First-principles data

monoclinic WRu2 (space group C2/m, no. 12); DFT-r2SCAN; resistivity times mean free path along worst axis: 12.6 ×10⁻¹⁶ Ω m²
3R-MoSeS (space group R3m); r²SCAN+rVV10; field gradient Vzz (S): -5.35 ×10²¹ V/m²; field gradient's asymmetry (S): 0.00; quadrupole coupling size (S): 8.97 MHz; highest NQR line (S): 4.48 MHz
monoclinic KNbS4 (space group C2/c, no. 15); r²SCAN+rVV10; bulk modulus: 16 GPa
orthorhombic SrLa3Co (space group Cmmm, no. 65); DFT-r2SCAN; resistivity times mean free path along worst axis: 26.5 ×10⁻¹⁶ Ω m²